PBEsol + Landauer transport run on Ag at the Σ3 (111)[1-10] symmetric tilt grain boundary (coherent twin) in fcc Cu, substituting for Cu, 6.02 solute atoms per nm² (remark: the same calculation in r2SCAN missed its lab check on pure metals' clean boundaries; the solute hardly binds there; the solute's site lies off the boundary plane; may not be converged) finished: specific resistance added to the clean boundary's = 0.058 fΩ m², specific resistance = 0.0847 fΩ m², mean electron reflection probability = 8.62 %, Landauer conductance per area = 1.019 ×10¹⁵ S/m²
PBEsol + Landauer transport run on Co at a (11-22)[1-100] STGB in hcp Ru, sitting substitutionally on Ru positions, solute excess counted as 4.23 solute atoms per nm² (remark: the same calculation in r2SCAN missed its lab check on pure metals' clean boundaries; the functionals differ widely on the added resistance; what a magnetic solute adds depends strongly on the functional; the functionals differ on the solute's moment; may not be converged; its magnetic state is unsure) finished: specific resistance added to the clean boundary's = 0.049 fΩ m², specific resistance = 0.442 fΩ m², mean electron reflection probability = 42.5 %, Landauer conductance per area = 0.9608 ×10¹⁵ S/m²